First-principles data

When reacted trisilylamine (split into H7NSi3 (on N) and 2 × H (on Al)) on clean AlN(10-10) (1.08 nm⁻² coverage) is calculated with r2SCAN on r2SCAN+rVV10 geometries (remark: other products may be lower), the adsorbate-induced vacuum level shift relative to the adsorbate-free surface is 0.05 eV. When intact adsorbed EtCOOH on hydroxylated α-Al2O3(0001) slab carrying 15.3 bridging OH groups per square nanometer of surface (0.73 nm⁻² coverage) is calculated with r2SCAN on r2SCAN+rVV10 geometries, the adsorbate-induced vacuum level shift relative to the adsorbate-free surface is 0.00 eV. When intact adsorbed Hf(NEtMe)4 on Si(100)-(2×1), with one OH and one H on each dimer, and every OH on the same side of the row (coverage 0.42 per nm²) is calculated with r2SCAN on r2SCAN+rVV10 geometries (remark: the surface is metastable, as it has a lower form; at best metastable, as a reacted form is lower), the adsorbate-induced vacuum level shift relative to the adsorbate-free surface is -0.19 eV. When intact adsorbed SiH4 on hydroxylated m-ZrO2(-111) slab with 4.5 bridge-bonded OH per nm² of surface (0.75 nm⁻² coverage) is calculated with r2SCAN on r2SCAN+rVV10 geometries (remark: a bond of the surface opens), the adsorbate-induced vacuum level shift relative to the adsorbate-free surface is 0.39 eV. We ran r2SCAN on r2SCAN+rVV10 geometries on reacted HBr (split into Br (on Hf) and H (on O)) on hydroxylated monoclinic HfO2(-111), with 2.3 terminal OH, 2.3 bridging OH and 2.3 H2O per nm² (coverage 0.76 per nm²) (remark: other products may be lower) and found that its adsorbate-induced vacuum level shift relative to the adsorbate-free surface is 0.23 eV. We ran r2SCAN on r2SCAN+rVV10 geometries on intact adsorbed ZrCp(NMe2)3 on α-cristobalite SiO2(101) surface with 4.9 single silanol groups per nm² (0.61 nm⁻² coverage) (remark: at best metastable, as a reacted form is lower) and found that its adsorbate-induced vacuum level shift relative to the adsorbate-free surface is -1.02 eV. When intact adsorbed PH3 on (100)-oriented Si0.5Ge0.5 with a bare surface (tilted dimers, p(2×2) superstructure) (0.82 nm⁻² coverage) is calculated with r2SCAN on r2SCAN+rVV10 geometries (remark: one random arrangement of the alloy), the adsorbate-induced vacuum level shift relative to the adsorbate-free surface is -0.70 eV. When intact adsorbed XeF2 on amorphous InGaZnO4 surface at a coverage of 6.9 OH per nm² (0.86 nm⁻² coverage) is calculated with r2SCAN on r2SCAN+rVV10 geometries (remark: one small patch, and a learned potential made the glass; the surface is metastable, as it has a lower form; at best metastable, as a reacted form is lower), the adsorbate-induced vacuum level shift relative to the adsorbate-free surface is 0.00 eV. We ran r2SCAN on r2SCAN+rVV10 geometries on the adsorbed product of the step O-H* + SnI4 → O-SnI3* + HI on hydroxylated wurtzite ZnO(0001), with 5.6 bridging OH per nm² (coverage 0.92 per nm²) (remark: the slab has an unscreened polarization field; the product may have lower forms) and found that its adsorbate-induced vacuum level shift relative to the adsorbate-free surface is 1.48 eV. When the adsorbed product of the step S-H* + InMe3 → S-InMe2* + CH4 on dimerized Ge(100) (2×1) fully covered by SH/H pairs, one per dimer, with the SH groups in line along one side of the row (0.78 nm⁻² coverage) is calculated with r2SCAN on r2SCAN+rVV10 geometries (remark: the product may have lower forms), the adsorbate-induced vacuum level shift relative to the adsorbate-free surface is -0.31 eV. We ran r2SCAN on r2SCAN+rVV10 geometries on intact adsorbed TaCl5 on β-Si3N4(0001) with 6.0 OH and 6.0 NH per nm² (coverage 0.67 per nm²) (remark: the surface is metastable, as it has a lower form; a bond of the surface opens) and found that its adsorbate-induced vacuum level shift relative to the adsorbate-free surface is 0.64 eV. When reacted acetylacetone (enol) (split into C5H7O2 (on In) and H (on O)) on hydroxylated bixbyite In2O3(111), with 3.4 bridging OH per nm² (coverage 0.56 per nm²) is calculated with r2SCAN on r2SCAN+rVV10 geometries (remark: other products may be lower), the adsorbate-induced vacuum level shift relative to the adsorbate-free surface is -0.17 eV.